Computed values

Nb diffusion along the (10-11)[1-210] symmetric tilt grain boundary in hcp Ru by r²SCAN (remark: this method missed its lab check) => relative energy of substitutional Nb, referenced to the most stable Nb state there 0.00 eV, relative energy of the substitutional Nb–vacancy pair on Ru sites, referenced to the most stable Nb state there 1.90 eV